First-principles data

| formula | system | functional | harmonic wavenumber of the highest-frequency mode [cm⁻¹] |
|---|---|---|---|
| aqueous [Hg(SO4)(OH)(H2O)2]⁻ | distorted seesaw, singlet, ligand bound by 1 sulfuryl O; ligand, in any protonation state: sulfate | B3LYP-D4/C-PCM with no outer waters | 3815 |
| monocation [Cu(C10H8N2)(H2O)2]⁺ in water solution | distorted tetrahedral, singlet, ligand bound by 2 ring N; ligand, in any protonation state: 2,2′-bipyridine | B3LYP-D4/C-PCM with no outer waters | 3835 |
| [Ir(C3H4N2)(H2O)5]3+ cation in aqueous media | octahedral, singlet, ligand bound by 1 ring N, protonated at ring N; ligand, in any protonation state: pyrazole | B3LYP-D4/C-PCM with no outer waters | 3767 |
| aqueous-phase [NiI2(H2O)4] | S = 1 state in an octahedral environment | B3LYP-D4/C-PCM with no outer waters | 3806 |
| aqueous-phase [Y(C2O4)(OH)(H2O)5] | dodecahedral, singlet, ligand bound by 2 carboxyl O; ligand, in any protonation state: oxalate | B3LYP-D4/C-PCM with no outer waters | 3840 |
| monocation [Y(C2H3O2)2(H2O)5]⁺ in water solution | tricapped trigonal prismatic, singlet, ligand bound by 4 carboxyl O; ligand, in any protonation state: acetate | B3LYP-D4/C-PCM with no outer waters | 3836 |
| [TeO2(H3SiO4)(OH)3]2− in water | octahedral, singlet, ligand bound by 1 O, protonated at O ×3; ligand, in any protonation state: silicate | B3LYP-D4/C-PCM with no outer waters | 3812 |
| aqueous species TiO(C2H6O2)(H2O)3²⁺ | distorted octahedral, singlet, ligand bound by 2 alcohol OH, protonated at coordinated alcohol O ×2; ligand, in any protonation state: ethylene glycol | B3LYP-D4/C-PCM with no outer waters | 3808 |
| [Sr(C6H5O7)(OH)(H2O)4]2− in water | distorted square antiprismatic, singlet, ligand bound by 1 alcohol OH and 2 carboxyl O, protonated at coordinated alcohol O; ligand, in any protonation state: citrate | B3LYP-D4/C-PCM with no outer waters | 3844 |
| aqueous [Sr(C4H4O6)(OH)(H2O)5]⁻ ion | distorted pentagonal bipyramidal, singlet, ligand bound by 1 carboxyl O, protonated at alcohol O ×2; ligand, in any protonation state: L-tartrate | B3LYP-D4/C-PCM with no outer waters | 3847 |
| aqueous [Te(C2H3O2)(OH)3(H2O)] | distorted square pyramidal, singlet, ligand bound by 1 carboxyl O; ligand, in any protonation state: acetate | B3LYP-D4/C-PCM with no outer waters | 3830 |
| [Bi(C3H4N2)2(H2O)6]3+ cation in aqueous media | distorted dodecahedral, singlet, ligand bound by 2 ring N, protonated at ring N ×2; ligand, in any protonation state: pyrazole | B3LYP-D4/C-PCM with no outer waters | 3833 |
| aqueous-phase [Ti(C2O4)2(H2O)3] | pentagonal bipyramidal, singlet, ligand bound by 4 carboxyl O; ligand, in any protonation state: oxalate | B3LYP-D4/C-PCM with no outer waters | 3812 |